First-principles data

With r2SCAN, we obtain for LaCdCr3O7 (Cmm2) a max. atomic spin moment m$_{s}$ of 2.860 μB.
With HSEsol, we obtain for an atomically thin sheet of Sb$_{2}$SeTe$_{2}$ a calculated electronic band gap of 1.12 eV.